DFT results

diffusion of the O vacancy along the Σ5 (210)[001] symmetric tilt grain boundary in rock-salt MgO, in the 0 charge state by DFT (PBEsol) (remark: not checked against measurements; not relaxed in its magnetic state) → defect segregation energy with respect to bulk MgO (negative = bound) -0.58 eV